{"formula": "pristine TiN(100) against an amorphous SiO2 surface carrying 4.1 OH groups per nm²", "case": "initial uptake of bis(tert-butylimido)bis(dimethylamido)molybdenum after the inhibitor bis(dimethylamino)dimethylsilane (100 Pa; a full layer wherever it stays), precursor at 10 Pa", "xc": "transition-state theory on optB88-vdW//r²SCAN+rVV10 (no better than guessing on published processes)", "remark": "r2SCAN+rVV10 missed its lab check on sticking probabilities; first steps on ideal surfaces, not a film's selectivity; one patch of a glass that a learned potential made; the limits are for a further step that takes 1 s or no time; the slab has a lower form; this approach missed its lab check on selectivity; uptake on SiO2 is rough; uptake on TiN(100) may be too low", "lower bound of log10 of the TiN(100)-to-SiO2 uptake-rate ratio at 150 °C": -9.0, "lower bound of log10 of the TiN(100)-to-SiO2 uptake-rate ratio at 250 °C": -9.4, "upper limit of log10 of the uptake rate on TiN(100) over that on SiO2 at 150 °C": -5.2, "upper limit of log10 of the uptake rate on TiN(100) over that on SiO2 at 250 °C": -4.1}